Within HSE06-D3(BJ)//r²SCAN+rVV10, the etch step Cl2(g) → Cl (held as an anion, near the surface but with no covalent bond to it) + Cl (on a further Si and a further Si), with the surface's Si-Si parted (the first reaction of Cl2 near the Si-Si back bond of (*Si)2SiCl2; once the site has reacted with 1 HCl) on Si(100)-(2×1), with one H on each dimer atom (1.18 nm² cell) (remark: not checked against measurements) is found to have an adsorption energy of the unreacted molecule (negative = exothermic) of -0.31 eV and a reaction energy ΔE_r from the isolated reactants to the product of -1.36 eV. Within HSE06-D3(BJ)//r²SCAN+rVV10, the ligand transfer F* + BCl3 → Cl* + BFCl2, which hands Cl to a top Si atom (originally bonded to 3 O and 1 F) on a-SiO2 surface, F surface density 4.1 nm⁻² (surface unit cell of 1.45 nm²) (remark: not checked against measurements; one patch of a glass that a learned potential made) is found to have an adsorption energy of the unreacted molecule (negative = exothermic) of -0.52 eV, an E_rxn, isolated reactants to isolated products of -0.07 eV, a ΔE from separated reactants to adsorbed products, prior to desorption of -0.27 eV and a product desorption energy of 0.20 eV.